Calculated properties

Q: What does LAK give for Au2InGa2 (space group P63/mmc) (r2SCAN structure)?
A: The average carrier speed at the Fermi level is 11.1 ×10⁵ m/s.

Task: estimate the r2SCAN + spin-orbit coupling result for Pt9Cu3B5 (space group P-62m, No. 189) (r2SCAN structure).
Answer: average carrier speed at the Fermi level 4.54 ×10⁵ m/s

Task: estimate the PBEsol result for LiIrB (space group Fddd, No. 70) (r2SCAN structure, axes a < b < c).
Answer: average carrier speed at the Fermi level 4.91 ×10⁵ m/s

Q: What does PBEsol give for Ba2Mg3Si4 (space group C2/m, No. 12) (r2SCAN structure, axes b < a < c)?
A: The average carrier speed at the Fermi level is 3.57 ×10⁵ m/s.

Task: estimate the r2SCAN result for Y5Al3C4 (space group P4/mbm, No. 127) (r2SCAN structure).
Answer: average carrier speed at the Fermi level 3.27 ×10⁵ m/s

Q: What does PBEsol give for Zr5Ir3 (space group P63/mcm, No. 193) (r2SCAN structure)?
A: The average carrier speed at the Fermi level is 2.85 ×10⁵ m/s.

Q: What does PBEsol give for L12 Pt3Ga (r2SCAN structure) (remark: the lattice has imaginary phonons at 295 K in one or more functionals)?
A: The average carrier speed at the Fermi level is 3.79 ×10⁵ m/s.

Task: estimate the LAK result for NiPdP (space group P-62m, No. 189) (r2SCAN structure).
Answer: average carrier speed at the Fermi level 4.01 ×10⁵ m/s

Task: estimate the PBEsol result for CaPtSi (space group Pnma) (r2SCAN structure, axes b < a < c).
Answer: average carrier speed at the Fermi level 5.39 ×10⁵ m/s

Q: What does LAK give for Zr7As4 (space group C2/m, No. 12) (r2SCAN structure, axes b < c < a)?
A: The average carrier speed at the Fermi level is 2.58 ×10⁵ m/s.

Q: What does r2SCAN give for Li2RhAl (space group F-43m, No. 216) (r2SCAN structure)?
A: The average carrier speed at the Fermi level is 8.83 ×10⁵ m/s.

Q: What does LAK give for HfSb (space group Cmcm, No. 63) (r2SCAN structure, axes a < b < c)?
A: The average carrier speed at the Fermi level is 3.19 ×10⁵ m/s.

Q: What does r2SCAN + spin-orbit coupling give for Y2CH2 (space group P-3m1, No. 164) (r2SCAN structure)?
A: The average carrier speed at the Fermi level is 4.07 ×10⁵ m/s.

Task: estimate the HSE06 result for Zr5CuSb3 (space group P63/mcm, No. 193) (r2SCAN structure).
Answer: average carrier speed at the Fermi level 4.63 ×10⁵ m/s

Task: estimate the PBEsol result for YRh3C (space group Pm-3m, No. 221) (r2SCAN structure).
Answer: average carrier speed at the Fermi level 5.36 ×10⁵ m/s

Q: What does r2SCAN give for NbNiSi (space group Pnma, No. 62) (r2SCAN structure, axes b < a < c)?
A: The average carrier speed at the Fermi level is 2.56 ×10⁵ m/s.

Task: estimate the r2SCAN + spin-orbit coupling result for PdGa5 (space group I4/mcm, No. 140) (r2SCAN structure).
Answer: average carrier speed at the Fermi level 9.91 ×10⁵ m/s

Task: estimate the PBEsol result for LaPdPb (space group P-62m, No. 189) (r2SCAN structure).
Answer: average carrier speed at the Fermi level 3.73 ×10⁵ m/s

Task: estimate the r2SCAN result for MgPt5P (space group P4/mmm) (r2SCAN structure).
Answer: average carrier speed at the Fermi level 6.09 ×10⁵ m/s

Task: estimate the r2SCAN result for TiNiGe (space group Pnma, No. 62) (r2SCAN structure, axes b < a < c).
Answer: average carrier speed at the Fermi level 2.28 ×10⁵ m/s

Task: estimate the r2SCAN + spin-orbit coupling result for LuPdAl (space group P-62m) (r2SCAN structure).
Answer: average carrier speed at the Fermi level 5.59 ×10⁵ m/s

Task: estimate the r2SCAN + spin-orbit coupling result for Mo3Se4 (space group R-3) (r2SCAN structure).
Answer: average carrier speed at the Fermi level 1.35 ×10⁵ m/s

Task: estimate the r2SCAN + spin-orbit coupling result for LiPdH (space group P4/mmm, No. 123) (r2SCAN structure).
Answer: average carrier speed at the Fermi level 10.3 ×10⁵ m/s

Q: What does r2SCAN + spin-orbit coupling give for BaPdAs2 (space group Cmcm, No. 63) (r2SCAN structure, axes c < a < b)?
A: The average carrier speed at the Fermi level is 6.78 ×10⁵ m/s.